Simulation summary

Within r2SCAN+rVV10, Nd₃AgSiSe₇ [P6₃] (at 600 K) is found to have a median heat-carrier MFP of 11 nm, a median vg of heat-carrying phonons of 2.0 km/s and a median relaxation time of heat-carrying phonons of 5.8 ps.